First-principles data

| Crystal | Space group | Case | Method | Remark | Result |
|---|---|---|---|---|---|
| cubic antiperovskite Ca3GeO | Pm-3m | neutral O vacancy, O-rich | r²SCAN | - | defect formation energy without geometry optimisation 7.46 eV; ΔM$_{net}$ 0.0 Bohr magnetons |
| paratellurite (tellurium(IV) oxide) | - | point defect Sn$_{\mathrm{Te}}$ | DD-RSH-CAM | further charges may be stable | (-2/0) thermodynamic transition level above the valence band edge 2.76 eV; (-2/0) thermodynamic transition level below the conduction band edge 2.18 eV |
| Cu$_{3}$SbS$_{4}$ | Pmn2$_{1}$, no. 31 | point defect Cu$_{\mathrm{i}}$, in the growth limit that most favours this defect | r²SCAN with HSE06 band edges | further charges may be stable | E$_{f}$(q = +1, E$_{F}$ = E$_{VBM}$) 2.42 eV |
| Ir$_{3}$Ta$_{2}$MgSb$_{3}$ | Cc, no. 9 | point defect O$_{\mathrm{Sb}}$, 4a (0.27, 0.42, 0.75) | r²SCAN with HSE06 band edges | further charges may be stable | number of singly occupied orbitals in the 0 charge state 1; number of singly occupied orbitals in the -1 charge state 0.00; number of singly occupied orbitals in the -3 charge state 0.00 |
| diamond cubic elemental silicon | Fd$\bar{3}$m, no. 227 | S$_{\mathrm{Si}}$-Pt$_{\mathrm{Si}}$ pair | r²SCAN | - | (+1/+2) thermodynamic transition level above the valence band edge 0.13 eV; (0/+1) thermodynamic transition level above the valence band edge 0.49 eV; (-2/0) thermodynamic transition level above the valence band edge 0.85 eV |
| Zr$_{3}$MgN$_{4}$ | I4/mmm, no. 139 | (101) surface plane, half a layer of MgN termination above ZrN | r²SCAN | - | surface energy σ 2.21 J m⁻² |
| ordered MgSe$_{0.2}$S$_{0.8}$ | I4/mmm, no. 139 | point defect N$_{\mathrm{S}}$, 4e (0, 0, 0.3) | r²SCAN with HSE06 band edges | - | number of singly occupied orbitals in the +1 charge state 0.00; number of singly occupied orbitals in the 0 charge state 1; number of singly occupied orbitals in the -1 charge state 0.00 |
| ScCo2 | Fd-3m | (100) surface, ending in half a plane of Co over Sc | r²SCAN | - | surface energy σ 2.12 J m⁻² |
| BiSrO$_{2}$Br | Cmcm, no. 63 | point defect Sr$_{\mathrm{Bi}}$ | r²SCAN with HSE06 band edges | further charges may be stable | emission FWHM at 300 K for electron capture in charge state 0 0.68 eV |
| c-diindium trioxide | - | point defect Cr$_{\mathrm{i}}$ | DD-RSH-CAM | - | (+3/+6) thermodynamic transition level above the valence band edge 0.07 eV; (+3/+6) thermodynamic transition level below the conduction band edge 3.63 eV |
| AgGeSbO5 | C2/c | Ag vacancy, in the growth that favours it most | r²SCAN with HSE06 band edges | further charges may be stable | formation energy ΔE$_{f}$ with the Fermi level at the center of the bandgap 0.81 eV |
| GaMgAgF$_{6}$ | P$\bar{3}$1c, no. 163 | point defect Ag$_{\mathrm{Mg}}$, in the growth limit that most favours this defect | r²SCAN with HSE06 band edges | further charges may be stable | E$_{f}$(q = 0, E$_{F}$ = E$_{VBM}$) 0.47 eV; E$_{f}$(q = -1, E$_{F}$ = E$_{VBM}$) 2.13 eV; E$_{f}$(q = -3, E$_{F}$ = E$_{VBM}$) 11.10 eV |
| BeCd$_{4}$S$_{5}$ | I$\bar{4}$, no. 82 | point defect S$_{\mathrm{Cd}}$ | r²SCAN with HSE06 band edges | further charges may be stable | emission FWHM at 300 K for electron capture in charge state +1 0.42 eV |
| α-quartz silicon(IV) oxide | P3$_{2}$21, no. 154 | migration of the gallium interstitial, q=+1 | r²SCAN | - | migration energy along [0 0 1] 0.11 eV; upper bound on the 3D migration barrier 1.06 eV |
| tetragonal CoSe | P4/nmm | (001) surface, ending in Se over 2 Co | r²SCAN+rVV10 | - | outward relaxation of surface Se atoms relative to the slab center 0.01 Å |
| Cr$_{0.75}$Ti$_{0.25}$B$_{2}$ | P6/mmm, no. 191 | random alloy | r²SCAN | - | ΔH$_{f}$ -0.53 eV per atom |
| GdV0.5Ga0.5O3 | Pnma | random alloy | r²SCAN+U | - | ⟨d$_{NN}$(V–O)⟩ 2.02 Å; ⟨d$_{NN}$(Ga–O)⟩ 1.99 Å |
| AgTbAs$_{2}$ | Pnma, no. 62 | (411) surface plane, As termination above As and Tb$_{2}$Ag$_{2}$As$_{2}$ | r²SCAN | - | E$_{vac}$ − E$_{F}$ 4.38 eV |
| ordered Sr$_{0.2}$Ca$_{0.8}$Se | C2/m, no. 12 | (010) surface plane, SrCa$_{4}$Se$_{5}$ termination above SrCa$_{4}$Se$_{5}$ | r²SCAN+rVV10 | - | outward relaxation of surface Ca atoms relative to the slab center -0.25 Å; outward relaxation of surface Se atoms relative to the slab center 0.01 Å; outward relaxation of surface Sr atoms relative to the slab center 0.00 Å |
| MnNbP | Pnma, no. 62 | (210) surface plane, P termination above Nb | r²SCAN | - | outward relaxation of surface P atoms relative to the slab center 0.06 Å |
| V$_{3}$C$_{2}$ | R$\bar{3}$c, no. 167 | (10$\bar{1}$0) surface plane, V$_{3}$C$_{2}$ termination above V$_{3}$C$_{2}$ | r²SCAN | - | surface energy σ 3.64 J m⁻² |
| SnZnSbAs | Cc, no. 9 | point defect Al$_{\mathrm{Zn}}$, in the growth limit that most favours this defect | r²SCAN+rVV10 with HSE06 band edges | - | formation energy ΔE$_{f}$ with the Fermi level at the center of the bandgap 0.55 eV |
| CaAl2Si2-type BaMg2As2 | P-3m1 | self-trapped hole | r²SCAN+rVV10 | no self-trapped carrier was found | polaron self-trapping energy 0.00 eV |
| MoS$_{1.485}$Te$_{0.515}$ | R3m, no. 160 | random alloy | r²SCAN+rVV10 | - | V/N 20.6 Å3/atom |